Calculated properties

Crystal; System; Method; Remark; Minimum C(molecule)–Mo(surface) distance [angstrom]; Precursor Mo height above the top non-hydrogen atom of the undisturbed layer [angstrom]; Bader net charge of the adsorbate [e]
bare molybdenum(110); "Mo(CO)6 adsorbed on a full inhibitor layer of N,N-dimethylaniline (bound by PhNMe2 → C8H10N* + ½ H2; 2.0 per nm²), less one molecule per cell,, 1.54 nm² surface unit cell"; r2SCAN+rVV10; the adsorbed molecule has taken so much charge that it has all but reacted; 2.11; -0.7; -3.52